Calculations on Hf on La's site next to N on O's site in hexagonal La2O3 (P-3m1) (charge 0, at a 4-fold site of O, C3v symmetry, local vibrational mode: the 2nd highest of 3, mainly a stretch of Hf-N) with DFT-r2SCAN yield a fraction of the mode's kinetic energy on an O atom 2.80 Å from the defect's N (larger fraction of 2 such atoms) of 0.24, a fraction of the mode's kinetic energy on one O atom 2.81 Å from the defect N atom of 0.18, a fractional contribution of the defect's nitrogen atom to the kinetic energy of the mode of 0.17 and a fraction of the mode's kinetic energy on an O atom 2.80 Å from the defect's N (smaller fraction of 2 such atoms) of 0.17. With DFT-r2SCAN, we obtain for N impurity at the Σ19 (331)/[11̄0] symmetric tilt boundary of fcc Cu (interstitial solute, 3.59×10¹⁴ atoms/cm²) a d_min(N-Cu) of 2.01 Å, a Bader charge of the N solute of -1.07 e and a dilation normal to the GB plane relative to the clean GB of 0.16 Å. Calculations on an O vacancy occupied by a single H atom in amorphous In-Ga-Zn-O (In:Ga:Zn = 3:2:1) (site average) with HSE06 + transition-state theory with r2SCAN prefactors (remark: a learned potential made the glass; not checked against measurements; in r2SCAN it would probably ionise first at some sites) yield a log10 of the hop rate (s⁻¹) for the lowest-barrier H jump between metal atoms, charge state +1, 100 °C of -7.6 and a log10 of the hop rate (s⁻¹) for the lowest-barrier H jump between metal atoms, charge state +1, 250 °C of -1.6. With ωB97M-V//r2SCAN+rVV10, we obtain for the reaction Ga* + F* + Zn(C2H5)2(g) → Ga(C2H5)* + ZnF(C2H5)(g) at the added Ga atom (originally bonded to 6 F) on (011̄2) surface of GaF₃ with one extra GaF₃ unit (2.01 nm² surface cell) (remark: not checked against measurements) a reaction energy for uptake of the ligand of -0.81 eV.